{"formula": "epsilon1-Cu3Ge(001) slab", "sg": "Pmmn", "case": "9.0 Å film", "xc": "r²SCAN", "nearest-neighbor distance averaged over all atoms [Å]": 2.527, "slab thickness d between the centres of the outermost atoms [Å]": 7.306, "shortest interatomic distance [Å]": 2.522}
{"formula": "HfSe3", "sg": "P2_1/m", "case": "two-dimensional structure, 1 layer", "xc": "LDA", "VBM depth below vacuum [eV]": 5.44}
{"formula": "FeCo2Pt", "sg": "P4/mmm", "xc": "PBEsol", "D(E) averaged from about 0.4 eV below to about 0.4 eV above EF [states/eV per atom]": 1.052, "electron spin polarization in an energy window around EF [%]": -38.95, "shear modulus (VRH average) [GPa]": 111.8, "VRH Young's modulus [GPa]": 288.1, "elastic stiffness coefficient c11 [GPa]": 318.5, "elastic stiffness coefficient c12 [GPa]": 184.5}
{"formula": "Heusler NbCo2Al", "case": "substitutional Cu impurity at the Co site (CuCo), 25% Cu", "xc": "GAM", "D(E) averaged from about 0.4 eV below to about 0.4 eV above EF [states/eV per atom]": 0.476, "electron spin polarization in an energy window around EF [%]": -14.07, "net spin magnetisation per cell [μ_B]": 2.539, "largest atomic spin magnetic moment [μ_B]": 1.395}
{"formula": "CuZnCr4S8", "sg": "I-4m2", "case": "neutral S on the Cr site (SCr), 28-atom cell, from the pure elements", "xc": "HSE06", "remark": "doubtful: it includes the strain energy of another functional's geometry", "formation energy E_f [eV]": 3.99}
{"formula": "RhAuCuZn(110) slab", "sg": "F-43m", "case": "10.6 Å film", "xc": "HSE06", "work function φ [eV]": 4.63}
{"formula": "BiSb5Te9", "sg": "P3m1", "case": "neutral Bi on the Sb site (BiSb) (site 1 of 5), 45-atom cell, from the pure elements", "xc": "LDA", "remark": "doubtful: it includes the strain energy of another functional's geometry", "formation energy E_f [eV]": -0.24}
{"formula": "H2MgHgO2F2", "sg": "Pm", "xc": "SCAN", "remark": "doubtful: it includes the strain energy of another functional's geometry", "HMgOF–HHgOF mixing energy (Pmn21 endmembers as reference) [meV per atom]": 13.22}
{"formula": "PdAu3In2", "sg": "C2/m", "case": "(100) surface, 17.8 Å film", "xc": "PBEsol", "computed Eg [eV]": 0.00}
{"formula": "TiTaSi", "sg": "P31m", "case": "neutral Ti on the Ta site (TiTa), 27-atom cell", "xc": "SOGGA11", "D(E) averaged from about 0.4 eV below to about 0.4 eV above EF [states/eV per atom]": 0.765}
{"formula": "SrHN(100) slab", "sg": "I4mm", "case": "9.4 Å film", "xc": "r²SCAN", "VBM depth below vacuum [eV]": 1.97}
{"formula": "ScNi2Sb", "sg": "P63/mmc", "xc": "PET-OMat-S (machine-learned potential)", "shear modulus (VRH average) [GPa]": 50.66, "VRH Young's modulus [GPa]": 134.0, "elastic stiffness coefficient c11 [GPa]": 216.1, "elastic stiffness coefficient c12 [GPa]": 114.0, "elastic stiffness coefficient c13 [GPa]": 87.40, "elastic stiffness coefficient c33 [GPa]": 153.8}
{"formula": "Y2Sc2O", "sg": "P4/mmm", "case": "Zr substituting for Sc (12-fold site), 1 in 12", "xc": "HSE06", "D(E) averaged from about 0.4 eV below to about 0.4 eV above EF [states/eV per atom]": 0.784}
{"formula": "MnCo2Al3(110) slab", "sg": "P4/mmm", "case": "4.0 Å film", "xc": "HSE12s", "computed Eg [eV]": 0.00}
{"formula": "Cu4Ni2InSn", "sg": "Imma", "xc": "SOGGA11", "remark": "doubtful: it includes the strain energy of another functional's geometry", "Cu2NiSn–Cu2NiIn mixing energy (P4/nmm endmembers as reference) [meV per atom]": -1.176}
{"formula": "Ga3Al2N2P3(010) slab", "sg": "Cm", "case": "5.3 Å film", "xc": "PBEsol", "E_surf [J/m^2]": 1.05}
{"formula": "CaCu4Zn4(101) slab", "sg": "I4/m", "case": "11.4 Å film", "xc": "PBEsol", "work function φ [eV]": 4.24}
{"formula": "InTeS", "sg": "P2_1/c", "xc": "PBEsol+D3(BJ)", "computed Eg [eV]": 0.00}
{"formula": "InGa4Bi", "case": "(11-20) film, about 7 Å thick", "xc": "PBEsol", "computed Eg [eV]": 0.00}
{"formula": "In6Al7", "sg": "R-3m", "case": "substitutional Pb impurity at the In site (PbIn) (16-fold site), 1 in 24", "xc": "PET-MAD-S 1.6 (machine-learned potential)", "substitution energy [eV]": 0.10}
{"formula": "Sb2S3", "case": "neutral Sb vacancy (VSb) (3-fold site) in a sheet, 30-atom cell", "xc": "r²SCAN+rVV10", "net spin magnetisation per cell [μ_B]": 1, "largest atomic spin magnetic moment [μ_B]": 0.188}
{"formula": "Ta2WMn(100) slab", "sg": "Pmma", "case": "8.9 Å film", "xc": "HISS+SOC", "D(E) averaged from about 0.2 eV below to about 0.2 eV above EF [states/eV per atom]": 0.570}
{"formula": "epsilon-InSe", "xc": "optB88-vdW", "electron effective mass [m0]": 0.07, "measured": "InSe (phase not stated): electron mass 0.143 m_e"}
{"formula": "LiNbO3-type LiReO3", "xc": "HSE06", "D(E) averaged from about 0.2 eV below to about 0.2 eV above EF [states/eV per atom]": 0.374}